Simulation summary

LAK on r²SCAN geometries run on amorphous Ga-Zn oxide (Ga:Zn = 2:1), Ga atom (with a share of the trapped electrons; neighbours O at 1.88, 1.89 and 1.95 Å; nearest metal Ga at 2.62 Å; 1.5 Å from the defect) at an O vacancy (charge 0; the missing O was bonded to 2 Ga and 1 Zn; nearest metals Ga at 1.5 Å, Ga at 1.5 Å, Zn at 2.3 Å, Ga at 2.9 Å and Ga at 3.3 Å) (remark: such values missed their lab check; a learned potential made the glass) finished: quadrupole coupling C_Q of ⁷¹Ga = 18.3 MHz, field-gradient asymmetry η = 0.82